Computed values

With r²SCAN, we obtain for a neutral selenium vacancy defect in CdZn₃Se₄ (P4̄3m) (Se-rich growth conditions) a ΔEf of 3.39 eV.
Calculations on a nitrogen-for-sulfur substitution in Tb₂Ti₂O₅S₂ (I4/mmm) with r2SCAN with HSE06 band edges (remark: 4f levels left out) yield a charge-state transition level (3+/2+) referenced to the VBM of 0.28 eV and a charge-state transition level (3+/2+) under the CBM of 1.61 eV.
With HSE, we obtain for the (110) surface plane of bismuth nickelate (P2₁/m) (outermost layer O, subsurface O and 2 Ni, from the bulk band edges) an IP of 7.40 eV.
With r2SCAN with HSE06 band edges, we obtain for a silicon vacancy defect in Cd₂SnSiP₄ (I4̄) a PL band width W(300 K) for electron capture by the +1 state of 0.23 eV.
With r2SCAN with HSE06 band edges, we obtain for hydrogen at an interstitial site in disilicon dinitride oxide (Cmc2₁) a charge-state transition level (+/-) referenced to the VBM of 3.86 eV and a charge-state transition level (+/-) under the CBM of 2.75 eV.
Calculations on the (110) surface plane of β-calcium tetraborate (outermost layer BO, subsurface 2 O) with r²SCAN yield a shift of the outer B atoms toward the vacuum, relative to the slab midplane of 0.04 Å and a shift of the outer O atoms toward the vacuum, relative to the slab midplane of -0.24 Å.
With r2SCAN with HSE06 band edges, we obtain for a praseodymium-for-lithium substitution in lithium cyanamide (I4/mmm) (at the allowed chemical potentials that minimize its formation energy) a formation energy with the Fermi level at midgap of 3.80 eV.
With r²SCAN, we obtain for the (001) surface of TiO(SO4) (C2/c) (ending in O over Ti, from the bulk band edges) an IP of 9.35 eV.
With r²SCAN, we obtain for CaPt₂O₄ (P4₂/mmc) a net spin magnetic moment including spin–orbit interaction of 0.00 μB per formula unit.
With r2SCAN+rVV10 with HSE06 band edges, we obtain for a vanadium-for-tungsten substitution in WMoTe₂Se₂ (P6̄m2) (at the allowed chemical potentials that minimize its formation energy) a formation energy at the VBM for charge state 0 of 0.71 eV and a formation energy at the VBM for charge state -1 of 0.79 eV.
Calculations on a carbon-for-nitrogen substitution in Cs(NH₃)NH₂ (Pnma) (4c position, (x, y, z) = (0.49, 0.25, 0.74)) with r2SCAN with HSE06 band edges yield a zero-phonon line energy E_ZPL for capture of an electron by the defect with charge 0 of 2.02 eV, a Franck–Condon shift for electron capture at charge 0 of 1.06 eV, an average vibrational quantum for electron capture by a centre of charge 0 of 58 meV, a classical barrier for nonradiative electron capture in the 0 charge state of 0.22 eV, a PL peak position for radiative electron capture by the 0 charge state of 0.96 eV and a PL band width W(300 K) for electron capture by the 0 state of 0.65 eV.
Calculations on the (101̄0) surface plane of γ-molybdenum monocarbide (outermost layer Mo, subsurface C and, on the other side, outermost layer C, subsurface Mo) with r²SCAN yield a mean E_surf of 3.52 J/m2 and a mean surface stress (fxx + fyy)/2 (tension positive) of 1.3 N/m.
With HSE, we obtain for the (100) surface of CdSb2 (I4122) (ending in 2 Sb over Sb, from the bulk band edges) an EA of 4.73 eV.
With r2SCAN with HSE06 band edges, we obtain for Cd vacancy in K3Cd2SbO6 (C2/m) a zero-phonon line energy E_ZPL for capture of an electron by the defect with charge -1 of 1.81 eV, a Franck–Condon shift for electron capture at charge -1 of 0.96 eV, an average vibrational quantum for electron capture by a centre of charge -1 of 47 meV, a lower bound on the electron–phonon coupling strength (Huang–Rhys S) for electron capture at defect charge -1 of 20.4, a classical barrier for nonradiative electron capture in the -1 charge state of 0.19 eV and a PL peak position for radiative electron capture by the -1 charge state of 0.84 eV.
With HSE, we obtain for tantalum oxytrifluoride (Cmcm) a calculated bandgap in the monolayer limit of 4.97 eV.
With r²SCAN, we obtain for a dilute Mo solute in Y2BiO2 (I4/mmm) (remark: it replaces Bi; with a chemical potential of -0.93 eV for the replaced atom) a solution energy referenced to the solute's elemental chemical potential of 2.78 eV.
Calculations on La₄CuO₇ (C2/m) with r²SCAN yield a nearest-neighbour bond length d(Cu–O) of 1.91 Å and a nearest-neighbour bond length d(La–O) of 2.29 Å.
Calculations on the (110) surface of MgCrO4 (C2/m) (ending in O over O and Mg) with r²SCAN yield a directionally averaged tensile surface stress of 1.3 N/m.
With r2SCAN with HSE06 band edges, we obtain for a cerium-for-calcium substitution in CaAl₂SiO₆ (Cc) (at the allowed chemical potentials that minimize its formation energy) (remark: further charges may be stable) a formation energy at the VBM for charge state +2 of -5.86 eV, a formation energy at the VBM for charge state +1 of -3.66 eV and a formation energy at the VBM for charge state 0 of 2.09 eV.
Calculations on the (01-12) surface of Ba4Nb2O9 (P-3m1) (ending in half a plane of O over Nb, from the bulk band edges) with HSE yield an EA of 1.23 eV.
With r2SCAN with HSE06 band edges, we obtain for Se vacancy in CuAuSe4 (P21/m) (site 2e at 0.57 0.25 0.63, in the growth that favours it most) a formation energy with the Fermi level at midgap of 1.32 eV.
With r2SCAN+rVV10, we obtain for Ca₂Ni (C2/m) an enthalpy of formation of -0.06 eV per atom.
With r²SCAN, we obtain for the (100) surface plane of BaPd₄B (Pnma) (outermost layer Pd, subsurface PdB) a work function Φ of 3.39 eV.
Calculations on CoPt₃O₈ (R3̄m) with r2SCAN+rVV10 yield an ionisation energy I of the free-standing layer of 7.53 eV, a single-layer electron affinity of 6.95 eV, a single-layer total magnetization of 1 μB per formula unit, a single-layer thickness (outermost atoms, center to center) of 1.97 Å, a relaxation strain of the exfoliated layer of -0.3 % and a basal spacing of the crystal of 4.25 Å.
Calculations on a nitrogen-for-oxygen substitution in Li₄Ta₃NbO₁₂ (R3) (Wyckoff site 9b, x = 0.05, y = 0.34, z = 0.61) with r2SCAN with HSE06 band edges yield a charge-state transition level (3+/2+) referenced to the VBM of 1.62 eV and a charge-state transition level (3+/2+) under the CBM of 3.56 eV.
Calculations on the (10-11) surface of Ba3Y(BO3)3 (R-3) (ending in half a plane of YO2 over 2 O, from the bulk band edges) with HSE yield an IP of 6.88 eV.
With r2SCAN with HSE06 band edges, we obtain for P on Si's site in ZrSi2O6 (C2/c) (remark: further charges may be stable) a luminescence band width at 300 K for capture of a hole by the defect with charge 0 of 0.75 eV.
Calculations on a randomly mixed alloy of Y₁.₅In₄.₅WO₁₂ (R3̄) with r²SCAN yield a mean atomic volume of 12.7 Å3/atom.
Calculations on La on Ba's site in BaAg2S2 (P-3m1) with HSE yield a charge-state transition level (+/0) referenced to the VBM of 1.95 eV and a charge-state transition level (+/0) under the CBM of 0.01 eV.
Calculations on the (011) surface of Ga(SO4)F (P-1) (ending in O over S, from the bulk band edges) with HSE yield an IP of 11.35 eV.
With r2SCAN+rVV10, we obtain for the (010) surface plane of C₁₆H₁₂N₂O₅Pb (C2/c) (outermost layer 2 O, subsurface 2 H) a shift of the outer O atoms toward the vacuum, relative to the slab midplane of -0.41 Å.
Calculations on an oxygen vacancy defect in Ba₃(BO₃)P (P6₃/mmc) with r2SCAN with HSE06 band edges (remark: further charges may be stable) yield a PL band width W(300 K) for electron capture by the +1 state of 0.59 eV.